r2SCAN+SOC gives the point defect Vac_Ru× (5-fold site) in LaRu₂Sb₂ [P4/nmm] (supercell of 30 atoms) a density of states within about 0.4 eV of the Fermi level of 0.573 states/eV per atom. r2SCAN gives the (110) surface of Sn3Se4 [C2/m] (11.5 Å film) a mean distance to the nearest neighbour of 2.651 Å, a distance between the film's outermost nuclei of 10.15 Å and a shortest distance between two atoms of 2.550 Å.